First-principles data

gaseous RuCl2(CO)⁻, doublet, anion of: carbonyldichlororuthenium by ωB97X-D3(BJ) -> Ru-Cl distance (center to ligand) 2.309 Å, Ru-C distance 1.753 Å, C-Ru-Cl angle 100 degrees, Cl-Ru-Cl angle 160 degrees
gaseous RuCl2(CO)2⁺, doublet, cation of: dicarbonyldichlororuthenium by ωB97X-D3(BJ) (remark: a ground state's spin is unsure) -> Ru-Cl distance (center to ligand) 2.204 Å, Ru-C distance (center to ligand) 1.875 Å, C-Ru-C angle 86 degrees, C-Ru-Cl angle 96 degrees, Cl-Ru-Cl angle 162 degrees
transition state of the gas-phase ligand exchange RuCl4 + SiH3N(CH3)2 → Ru(N(CH3)2)Cl3 + SiH3Cl, singlet reaction channel by ωB97X-V -> Ru-Cl distance (breaking bond) 2.42 Å, Ru-Cl Mayer bond order (breaking bond) 0.60, Si-N distance (breaking bond) 2.00 Å, Si-N Mayer bond order (breaking bond) 0.61, Ru-N distance (forming bond) 1.99 Å, Ru-N Mayer bond order (forming bond) 0.75
gaseous RuCl2(NH2)⁺, triplet, cation of: amidodichlororuthenium by ωB97X-D3(BJ) -> Ru-Cl distance (center to ligand) 2.136 Å, Ru-N distance 1.787 Å, Cl-Ru-Cl angle 134 degrees, Cl-Ru-N angle 113 degrees
the gas-phase ligand exchange RuOF4 + AlCl3 → RuOClF3 + AlCl2F by ωB97X-D3(BJ) -> Ru-Cl distance (new bond in the first product) 2.20 Å, Ru-Cl Mayer bond order (new bond in the first product) 1.06, Hirshfeld charge on the Ru in the first product 0.91 e, Al-F distance (new bond in the second product) 1.64 Å, Al-F Mayer bond order (new bond in the second product) 1.15, Hirshfeld charge on the Al in the second product 0.64 e
silylation channel of the gas-phase RuCl₄ + SiH₄ reaction leading to Ru(SiH₃)Cl₃ + HCl by ωB97X-D3(BJ) (remark: a ground state's spin is unsure) -> Ru-Cl distance (reacting bond in the first reactant) 2.16 Å, Ru-Cl Mayer bond order (reacting bond in the first reactant) 1.10, Hirshfeld charge on the Ru in the first reactant 0.51 e
gaseous RuCl2⁻, quartet, anion of: ruthenium dichloride by ωB97X-D3(BJ) -> Ru-Cl distance (center to ligand) 2.312 Å, Cl-Ru-Cl angle 180 degrees
gaseous RuCl by PBE0-D3(BJ) (remark: spin-orbit coupling is treated only roughly) -> Ru-Cl distance (centre to ligand) 2.254 Å, intrinsic atomic orbital charge on the central Ru 0.51 e, Bader charge on the central Ru 0.56 e
encounter complex for gas-phase formation of Ru(N(CH₃)₂)Cl₃ and SiH₃Cl from RuCl₄ and SiH₃N(CH₃)₂ by ligand exchange, multiplicity = 1 by ωB97X-D3(BJ) -> Ru-Cl distance (bond that the reaction breaks) 2.20 Å, Ru-Cl Mayer bond order (bond that the reaction breaks) 1.02, Si-N distance (bond that the reaction breaks) 1.81 Å, Si-N Mayer bond order (bond that the reaction breaks) 0.82, Ru-N distance (bond that the reaction forms) 2.24 Å, Ru-N Mayer bond order (bond that the reaction forms) 0.39
gaseous RuCl(CO), name: carbonylchlororuthenium by ωB97X-D3(BJ) (remark: a ground state's spin is unsure) -> Ru-Cl distance 2.306 Å, Ru-C distance 1.913 Å, C-Ru-Cl angle 180 degrees
gaseous RuCl(CO)4⁻, singlet, anion of: tetracarbonylchlororuthenium by ωB97X-D3(BJ) -> Ru-Cl distance 2.468 Å, shortest Ru-C distance (center to ligand) 1.848 Å, longest Ru-C distance (center to ligand) 1.935 Å, smallest C-Ru-C angle 93 degrees, largest C-Ru-C angle 120 degrees, smallest C-Ru-Cl angle 87 degrees
product complex for the gas-phase ligand-exchange reaction RuCl₂(CO)₃ + BH₃ → RuHCl(CO)₃ + BH₂Cl, multiplicity = 1 by ωB97X-D3(BJ) -> Ru-Cl distance (bond that the reaction breaks) 2.44 Å, Ru-Cl Mayer bond order (bond that the reaction breaks) 0.52, B-H distance (bond that the reaction breaks) 3.01 Å, B-H Mayer bond order (bond that the reaction breaks) 0.00, Ru-H distance (bond that the reaction forms) 1.60 Å, Ru-H Mayer bond order (bond that the reaction forms) 0.89